First-principles data

Mg/Nb co-substituted Pca2₁ Hf0.5Zr0.5O2 (Mg on 6.25% of cation sites, Nb on 12.5% of cation sites), zero pressure, single Hf13Zr13Nb4Mg2O64 SQS realization, uniform (no nucleation or domain walls) switching via Pbcm with through-plane O displacement past the cations | LDA (remark: not checked against measurements) | ΔE_sw (switching barrier): 143.7 meV per formula unit | E_reversed − E_initial (dopants fixed in place): 4.6 meV per formula unit | ½ΔP on switching, c-axis component: 68.2 μC cm⁻²
amorphous Si2N2O with 1.7 NH2, 3.4 OH and 3.4 NH per nm², etch step (*O)SiF3 + HF(g) → *OH + SiF4(g) (HF breaking the last Si-O back bond, with a neighbouring group of the surface as the proton's relay; once the site has reacted with 2 HF; the site also has a dative bond to *NH2), at the Si that starts bonded to F at 1.64, F at 1.64, F at 1.67, N at 1.74 and O at 1.77 Å, whose 1.77 Å bond breaks, 1.18 nm² cell | RPBE//r2SCAN+rVV10 (remark: not checked against measurements; its edge-sharing tetrahedra may be unusually reactive; one patch of a glass that a learned potential made; one site of one small amorphous model; other bonds change too; the reference surface relaxed to a lower form; the surface is metastable, as it has a lower form) | reaction energy ΔE_r (free reactants → free products): -1.20 eV | reaction energy ΔE_r (free reactants to adsorbed products, desorption excluded): -0.86 eV
an extra Ge atom in amorphous Zr2Al2O7, charge 0, mean over cells' lowest sites | PBEsol on r2SCAN geometries (remark: not checked against measurements; a learned potential made the glass) | formation energy in the Ge-rich limit (bulk Ge reference): 2.55 eV | solution energy relative to a free Ge atom: -1.60 eV
bixbyite In2O3 (Ia-3), Cd on In's site, on the In site with 6 O neighbours at a mean 2.19 Å, net spin 2 μB at charge +1 and 1 μB at charge 0 | DD-r2SCAN (remark: the same atoms are lower as another defect; such values missed their lab check) | vertical emission energy for radiative capture of an electron by the defect in charge state +1: 1.52 eV | vertical photoionisation energy for electron release from charge state 0: 3.32 eV
hydroxylated wurtzite ZnO(0001), with 5.6 bridging OH per nm², reaction O-H* + SiH(NMe2)3 → O-SiH(NMe2)2* + HNMe2 (first ligand exchange), 1.08 nm² cell | rev-vdW-DF2//r2SCAN+rVV10 (remark: r2SCAN+rVV10 missed its lab check on barriers; a higher saddle may lie on the way; the polar slab has an unscreened field) | barrier of the reverse reaction, largest rise from a local minimum to a saddle point: 0.22 eV
wurtzite AlN (P63mc), Zn on Al's site next to a vacancy of Al, net spin 2 μB at charge 0 and 3 μB at charge -1 | HSE (remark: the spin is unsure; may be a broken-symmetry spin state; such energies were too low in their lab check) | vertical emission energy for radiative capture of an electron by the defect in charge state 0: 3.58 eV | vertical photoionisation energy for electron release from charge state -1: 4.60 eV | vertical emission energy for recombination of a valence band hole with the defect in charge state -1: 0.99 eV | vertical optical ionization energy, hole to the valence band, initial charge state 0: 2.01 eV
step in which adsorbed CH3CH2OH and adsorbed F react to give adsorbed CH3CH2O and adsorbed HF on Pt(111) | RPBE//rev-vdW-DF2 (remark: a lower minimum lies just before the saddle; the top lies below the separated reactants or products) | activation barrier from reactants adsorbed at infinite separation: -0.02 eV
Ir (Fm-3m), Mn-N pair (Mn on Ir's site and interstitial N), 108-site supercell, 4.22 Å apart, sharing 1 host neighbour, N beside 4 Ir | r²SCAN | relaxation volume difference ΔΩ_rel (pair minus sum of isolated defects): -0.3 Å³ | maximum displacement d_max of the host atoms: 0.28 Å | QTAIM atomic charge q(Mn): 0.98 e | nearest Mn–Ir separation: 2.54 Å | off-centre shift of manganese relative to its lattice site: 0.06 Å | QTAIM atomic charge q(N): -0.85 e
amorphous oxide with a metal composition of In:Ga:Zn = 4:2:3, O atom (bonded to 1 In and 3 Zn; 2.91 Å from the defect) at interstitial H (charge -1; as H on metal; nearest metals Zn at 1.6 Å, In at 2.0 Å, Zn at 2.7 Å, Zn at 2.8 Å and Zn at 3.1 Å) | LAK on r2SCAN geometries (remark: such values missed their lab check; a learned potential made the glass; usually not the lowest form at this charge; includes a lasting rearrangement of the glass) | oxygen-17 quadrupolar coupling C_Q: 1.46 MHz
amorphous In-Zn-O with In:Zn = 1:5, nearest metal to an H on metal at an O vacancy holding two H (charge +2) | r2SCAN ΔSCF (remark: not checked against measurements; a learned potential made the glass; some sites include a lasting rearrangement of the glass) | Zn 2p XPS BE shift variability between sites where the probed atom is Zn (1 SD, n = 5): 0.11 eV
In_4 on a bare (110)-oriented rutile TiO2 substrate, most stable structure located, not reacted with the substrate | rev-vdW-DF2 (remark: the same calculation in r2SCAN+rVV10 missed its lab check; a larger cell may hold a lower, longer shape; depends on the slab's thickness) | energy gain per atom on clustering of isolated adatoms (positive if clustering is favourable): -0.42 eV | E_b = (E_slab + n E_atom − E_cluster/slab)/n: 2.26 eV
c-Si, substitutional sodium dopant | DD-RSH-CAM (remark: a charge may not be stable) | q_max (stable charge states): 2 e
O at the Σ3 (112)[1-10] coherent twin boundary in bcc W, at interstitial sites, 2.71 atoms nm⁻² of solute | r²SCAN | shortest O-W contact: 2.03 Å | Bader charge q_B of the O impurity: -1.34 e | dilation normal to the GB plane relative to the clean GB: 0.11 Å
amorphous In-Ga-O with In:Ga = 1:1, O atom (bonded to 3 In; to 4 In without the defect; 2.40 Å from the defect) at an O vacancy holding one H (charge +1; as H on metal; the missing O was bonded to 3 In and 1 Ga; nearest metals In at 2.5 Å, In at 2.5 Å, In at 2.7 Å, Ga at 2.7 Å and In at 3.0 Å) | LAK on r2SCAN geometries (remark: such values missed their lab check; a learned potential made the glass; includes a lasting rearrangement of the glass) | oxygen-17 quadrupolar coupling C_Q: 4.05 MHz
low-cristobalite SiO2(101) (single-silanol coverage: 4.9 nm⁻²), band of the Si-O stretch of O bonded to Hf and Si (mixed with the Hf-O stretch of O bonded to Hf and Si; one mode per cell) at the reacting site after the step O-HfCl3* + H2 → O-HfHCl2* + HCl (earlier: HfCl4 binds at O-H and loses Cl as HCl), simulation cell of 1.6 nm² | rev-vdW-DF2 (remark: not checked against measurements; the product may have lower forms) | out-of-plane IR intensity per cell: 290 km/mol
bare Al(111), F atom (in F5W; bonded to W; F-W 1.90 Å) of the adsorbed product of the step WF6 → WF5* + F*, coverage 0.91 per nm² | r2SCAN+rVV10 (remark: the product may have lower forms) | vertical distance above the highest heavy atom of the adsorbate-free surface: 3.9 Å
the gas-phase ligand exchange AlH(C2H5)2 + SiH4 → AlH2(C2H5) + SiH3CH2CH3 | transition-state theory with Eckart tunneling on r2SCAN-D4//ωB97X-D3(BJ) (remark: not checked against measurements) | log10 k at 100 °C (high-pressure limit, k in cm³ molecule⁻¹ s⁻¹): -25.1 | log10 k at 200 °C (high-pressure limit, k in cm³ molecule⁻¹ s⁻¹): -22.8 | log10 k at 300 °C (high-pressure limit, k in cm³ molecule⁻¹ s⁻¹): -21.2 | log10 k at 400 °C (high-pressure limit, k in cm³ molecule⁻¹ s⁻¹): -20.1
amorphous Na2Si2O5, reaction Na-O + NH3 → Na-NH2 + H-O of one molecule with one Na-O bond, at one 2.33 Å bond picked as typical, with the attacked Na bonded to 5 O, and the leaving O to 1 Si and 3 Na at angles of 94°, 101° and 113° to the bond | r2SCAN+rVV10 (remark: a learned potential made the glass; other bonds change too) | ΔZPE of the pre-reaction complex (vs. free molecule + bare glass): 0.14 eV
aqueous Zr-O scission with F⁻ as the etching species (Zr(OH)F2-OZr(OH)3 cluster for ZrO2), 3 additional explicit water molecules, 1 M etchant, pathway in which the metal first binds the incoming group | ωB97M-V/C-PCM//B3LYP-D4 (remark: this method missed its lab check; the change with temperature is unreliable; the metal has fewer neighbors than in many solids, so may react far more easily than its film; the metal may hold too few waters; ωB97M-V's barriers on metals are below measured ones; forms with a further bridge, which can be much lower, were left out) | log₁₀(k_TST/s⁻¹) per bond (80 °C, [etchant] = 1 M): 0.9
Al(CH3)Cl on Rh(100) | rev-vdW-DF2 (remark: some starts fell apart, so it may be short-lived) | shortest Al–Rh bond length between adsorbate and surface: 2.47 Å | shortest Cl–Rh bond length between adsorbate and surface: 2.49 Å | length of the Al–C bond in the adsorbed state: 1.96 Å | length of the C–H bond in the adsorbed state: 1.10 Å | length of the Al–Cl bond in the adsorbed state: 2.38 Å
gas-phase ligand exchange NiH(tmeda)Cl + SiH4 → NiH2(tmeda) + SiH3Cl, tmeda: tetramethylethylenediamine | PW6B95-D3(BJ)//ωB97X-D3(BJ) (remark: not checked against measurements; a ground state's spin is unsure) | enthalpy of activation at 298 K (singlet pathway, from separated reactants): 70.4 kJ/mol
amorphous oxide with a metal composition of In:Ga:Zn = 5:1:6, Zn atom (bonded to 4 O at 1.92 to 2.11 Å), defect-free, melt-quenched sample 5 | r2SCAN with semicore states (remark: such values missed their lab check; a learned potential made the glass) | electric quadrupole interaction constant C_Q(⁶⁷Zn): 32.0 MHz
amorphous oxide with a metal composition of In:Ga:Zn = 2:3:1, In atom (bonded to 6 O; to 5 O without the defect; 3.56 Å from the defect) at an O vacancy with one H 2.1 Å away (charge -1; as H on metal; the missing O was bonded to 1 In and 2 Ga; the metals nearest to the vacant site are Ga at 1.6 Å, Ga at 1.6 Å, In at 2.3 Å, Ga at 3.5 Å and Ga at 3.8 Å) | r²SCAN (remark: such values missed their lab check, which had only other elements; a learned potential made the glass; metals trap two of the electrons, and in HSE06 such forms are almost never as stable as charge +1) | ¹¹⁵In quadrupole coupling C_Q (eQV_zz/h): -325 MHz | electric field gradient asymmetry parameter: 0.30
sapphire (Al2O3), defect pair of zirconium replacing aluminum and gallium replacing aluminum, charge 0, spin 1/2, about C1 symmetry, nucleus: O with 2 Al at 1.82 to 1.86 Å, 1 Ga at 2.07 Å and 1 Zr at 2.19 Å, 2.19 Å from the atom with the most spin | r2SCAN on HSE06 geometries (remark: this charge is never the stable one) | ¹⁷O quadrupole coupling constant: 2.78 MHz | Voronoi atomic spin population ρ: 0.042 electrons